r2SCAN+rVV10 gives monoclinic ThTl₄Po₄ (C2/m, monoclinic) a mean Bader basin volume (Th) of 25.7 Å³, a mean Bader basin volume (Tl) of 34.7 Å³ and a mean Bader basin volume (Po) of 44.3 Å³.